DFT results

According to r2SCAN+rVV10, the ligand transfer O* + GeF4 → O-GeF3* + F*, which hands F to a top Hf atom (originally bonded to 6 O) on bare monoclinic HfO2(-111) (1.31 nm² cell) (remark: the saddle covers only a later part of the step) has an interatomic F-Hf distance in the activated complex (bond made by the reaction) of 1.98 angstrom, an interatomic Ge-O distance in the activated complex (bond made by the reaction) of 1.72 angstrom, a r(Ge-F) at the TS, bond broken of 2.55 angstrom and a lower limit of the imaginary vibrational frequency at the transition state of 42 cm^-1.